Calculated properties

Formula, Symmetry, Case, Theory, Remark, Result
calcium zinc oxysulfide, "P63mc, no. 186", "uniaxial [11-20] strain of +1.5%, laterally clamped", r2SCAN+D3(BJ), -, ε(0) 10.3
HgGaAlTeS2Se, "P1, no. 1", -, r²SCAN, -, electron band mass 0.19 m₀
Au4Co3, "I4/mmm, no. 139", -, r²SCAN, doubtful: it relaxed to a cell whose proportions differ from the given one's by over 8%, volume per atom 14.9 Å³/atom
Sn3Ge2, "Imm2, no. 44", at 1 gigapascals, GFN1-xTB (tight binding), -, volume per atom 29.0 Å³/atom
YNi2In, "P63/mmc, no. 194", -, LDA, -, DOS within ~0.2 eV of EF 0.681 states/eV per atom
face-centered cubic palladium, -, "+1.5% equibiaxial strain in (111), other strain components zero", HISS, -, DOS within ~0.2 eV of EF 1.409 states/eV per atom; avg. Fermi velocity vF 3.833 10⁵ m/s
ZrIrCu, "Cmcm, no. 63", at 5 gigapascals, r²SCAN, -, DOS within ~0.2 eV of EF 0.547 states/eV per atom
SrAl2GaSi, "I4mm, no. 107", -, LDA+U, -, volume per atom 19.6 Å³/atom